Computed values

At the DFT (r2SCAN) level, Ca3ScIn12 (P4/mmm) shows a L* (CIELAB colour) of 92, an a* of 0.00, a b* (CIELAB color) of 3 and a metric chroma C*ab of 3.
According to DFT (r2SCAN), orthorhombic CuLaSrSi3 (#69) has a D(EF) of 0.44 per eV per atom.
According to DFT (r2SCAN), RhPt3 (Pm-3m) has a DOS at EF with SOC of 1.45 per eV per atom and a cohesive energy with SOC of 5.20 eV per atom.
At the DFT (r2SCAN) level, monoclinic TiBiS2 (#13) shows a bulk modulus of 72 GPa.
According to r2SCAN+rVV10, triclinic C26H36Br2N4O6 (#2) has a CBM effective mass of 3.80 m_0.
According to DFT (r2SCAN), rhombohedral Ir3MgBa4O12 (#166) has a Ba 5d partial density of states at the Fermi level per eV per Ba atom of 0.11, an Ir 5d partial density of states at the Fermi level per eV per Ir atom of 1.68 and an O 2p partial density of states at the Fermi level per eV per O atom of 0.38.
At the DFT (r2SCAN) level, Co2FeAl (P4/mmm) shows an average volume per atom of 11.4 Å³ per atom.
At the DFT (r2SCAN) level, cubic Ra2LuCmO6 (#225) shows a total magnetization of 5 μB per formula unit, a μ_0M_s of 0.35 T and a DOS spin polarization at EF of 100 %.
At the DFT (r2SCAN) level, Mo2Mn3Fe (P63/mmc) shows an interband part of Im ε(ω) at a photon energy of 0.5 eV of 91, an interband part of Im ε(ω) at a photon energy of 0.75 eV of 67, an interband part of Im ε(ω) at a photon energy of 1 eV of 62, an interband part of Im ε(ω) at a photon energy of 1.25 eV of 51, an interband part of Im ε(ω) at a photon energy of 1.5 eV of 42 and an interband part of Im ε(ω) at a photon energy of 2 eV of 39.
According to DFT (r2SCAN), rhombohedral IrCo2Sc4 (#166) has a calculated Eg^SOC of 0.00 eV.
According to r2SCAN+U, monoclinic CsU2P3O12 (#14) has a magnitude of ms(U) with SOC of 1.58 Bohr magnetons and a net μ_spin (SOC) of 3.81 μB per formula unit.
At the r2SCAN+rVV10 shifted to the HSE06 gap level, triclinic CaHAt2 (#2) shows a n (λ = 589 nm, E nearly ⊥ ab) of 2.04, an index of refraction at 39° to the b-axis for a wavelength of 589 nm of 2.08 and a principal refractive index at 589 nm (40° from a) of 2.09.